compound  space group  case  method  result
Na2LiScO2N6  Cm  -  r2SCANh  calculated minimum direct energy gap 5.10 eV; calculated density 2.59 g/cm^3; decomposition energy (negative if stable) 73 meV/atom
AuCsF4  I4/mcm  -  HSE06  calculated minimum direct energy gap 4.83 eV
Lu2GeO5  Cmc21  -  HSE06  calculated minimum direct energy gap 4.12 eV; calculated density 7.96 g/cm^3; decomposition energy (negative if stable) 105 meV/atom
ZrLi2N2  R-3m  -  r²SCAN  calculated minimum direct energy gap 2.13 eV
Sc6PdI10  P-1  -  HSE06  calculated minimum direct energy gap 1.02 eV
NaB2F7  C2/c  treated as non-magnetic  PBE  calculated minimum direct energy gap 8.10 eV
Ca5Se4I2  R3m  -  HSE06  calculated minimum direct energy gap 3.98 eV
AgCsF4  I4/mcm  -  r2SCANh  calculated minimum direct energy gap 3.62 eV; calculated density 4.26 g/cm^3
PtGaI7  Cm  -  HSE06  calculated minimum direct energy gap 0.70 eV
Na2MgC4  C2/m  -  r²SCAN  calculated minimum direct energy gap 4.51 eV
BAsO3  Cc  -  HSE06  calculated minimum direct energy gap 5.67 eV
KCu2NbS4  Ama2  -  HSE06  calculated minimum direct energy gap 2.73 eV